r2SCAN+rVV10 run on NaLi2Zn3P3 [Imm2] finished: net magnetization = 0.0 μB/atom